Simulation summary

Hf [P6/mmm] by DFT-PBEsol → resistivity times mean free path, ρλ (in the basal plane) 12.71 10⁻¹⁶ Ω m², Poisson's ratio (Hill average) 0.266, longitudinal speed of sound in a polycrystal 3.801 km/s, transverse speed of sound in a polycrystal 2.147 km/s, elastic Debye temperature 256.2 K [expt.: Hf (P63/mmc): Poisson's ratio = 0.29 (298 K); Hf (hcp, P63/mmc): longitudinal speed of sound = 3.671 km/s (293 K), transverse speed of sound = 2000 m/s; Hf (phase not stated): Debye temperature = 262 K (4.62 K, calorimetric)]
TiS [#129] by DFT-r2SCAN → resistivity times mean free path, ρλ (in the basal plane) 6.012 10⁻¹⁶ Ω m², resistivity times mean free path, ρλ (along c) 56.69 10⁻¹⁶ Ω m²
InAg₂Ge [#123] by DFT-PBEsol → resistivity times mean free path, ρλ (in the basal plane) 8.702 10⁻¹⁶ Ω m², resistivity times mean free path, ρλ (along c) 10.84 10⁻¹⁶ Ω m²
2H-Ag by DFT-r2SCAN → resistivity times mean free path, ρλ (in the basal plane) 8.288 10⁻¹⁶ Ω m², resistivity times mean free path, ρλ (along c) 8.838 10⁻¹⁶ Ω m²
fcc La, under biaxial strain of -2% in the (001) plane by DFT-PBEsol → resistivity times mean free path, ρλ (in the basal plane) 6.748 10⁻¹⁶ Ω m², resistivity times mean free path, ρλ (along c) 6.487 10⁻¹⁶ Ω m², energy relative to the unstrained cell 5.074 meV/atom, mean in-plane stress, positive in tension -1.287 GPa
NbTaC [#156], lattice parameters set to TaNbN values by DFT-PBEsol → resistivity times mean free path, ρλ (in the basal plane) 21.80 10⁻¹⁶ Ω m², resistivity times mean free path, ρλ (along c) 21.50 10⁻¹⁶ Ω m²
Pt2Si [I4/mmm], at 8 GPa by DFT-PBEsol → resistivity times mean free path, ρλ (in the basal plane) 17.08 10⁻¹⁶ Ω m², resistivity times mean free path, ρλ (along c) 6.062 10⁻¹⁶ Ω m²
TiTaC [#156], lattice parameters set to TaVC values by DFT-r2SCAN → resistivity times mean free path, ρλ (in the basal plane) 7.900 10⁻¹⁶ Ω m², resistivity times mean free path, ρλ (along c) 8.455 10⁻¹⁶ Ω m²
Lu [#194] by DFT-PBEsol → resistivity times mean free path, ρλ (in the basal plane) 13.49 10⁻¹⁶ Ω m², resistivity times mean free path, ρλ (along c) 5.860 10⁻¹⁶ Ω m²
AgSb [#187] by DFT-PBEsol → resistivity times mean free path, ρλ (in the basal plane) 7.976 10⁻¹⁶ Ω m², resistivity times mean free path, ρλ (along c) 11.23 10⁻¹⁶ Ω m²
TiRhAl2 [P3m1] by DFT (LDA) → resistivity times mean free path, ρλ (in the basal plane) 8.867 10⁻¹⁶ Ω m², resistivity times mean free path, ρλ (along c) 12.52 10⁻¹⁶ Ω m²
Ta [#229], under biaxial strain of -1% in the (001) plane by DFT-PBE → resistivity times mean free path, ρλ (in the basal plane) 4.202 10⁻¹⁶ Ω m², resistivity times mean free path, ρλ (along c) 4.385 10⁻¹⁶ Ω m², energy relative to the unstrained cell 2.335 meV/atom, mean in-plane stress, positive in tension -2.223 GPa
MoP [P-6m2] by DFT-PBE → resistivity times mean free path, ρλ (in the basal plane) 12.83 10⁻¹⁶ Ω m², resistivity times mean free path, ρλ (along c) 9.065 10⁻¹⁶ Ω m²
AlAgTi [#107], lattice parameters set to TiCuAl values by DFT-PBEsol → resistivity times mean free path, ρλ (in the basal plane) 12.62 10⁻¹⁶ Ω m², resistivity times mean free path, ρλ (along c) 12.83 10⁻¹⁶ Ω m²
GaRuLa [#129] by DFT-r2SCAN → resistivity times mean free path, ρλ (in the basal plane) 37.45 10⁻¹⁶ Ω m², resistivity times mean free path, ρλ (along c) 41.40 10⁻¹⁶ Ω m², Poisson's ratio (Hill average) 0.311
MoTiC [#109] by DFT-r2SCAN → resistivity times mean free path, ρλ (in the basal plane) 13.35 10⁻¹⁶ Ω m², resistivity times mean free path, ρλ (along c) 17.61 10⁻¹⁶ Ω m², Poisson's ratio (Hill average) 0.338, longitudinal speed of sound in a polycrystal 6.713 km/s, transverse speed of sound in a polycrystal 3.323 km/s, elastic Debye temperature 473.4 K